First-principles data

r2SCAN+rVV10 predicts that a single Mg adatom on Cu(100) has a distance to the nearest Cu atom (at the easiest hop's saddle) of 2.49 Å, a height above the clean surface's outermost atom (at the easiest hop's saddle) of 2.10 Å, a Bader charge (at the easiest hop's saddle) of 0.94 e and a magnitude of its Hirshfeld spin moment (at the easiest hop's saddle) of 0.00 μB.